WC run on ordered CuIn₀.₅Al₀.₅S₂ [I-42m, tetragonal], substitutional Pb on the Cu site, 1 of 8 replaced (remark: doubtful: it includes the strain energy of another functional's geometry) finished: substitution energy = 1.9 eV
optB88-vdW run on La₂Rh, (11-20)-oriented film, ca. 8 Å thick, outermost lanthanum exchanged for yttrium finished: theoretical band gap = 0.0 eV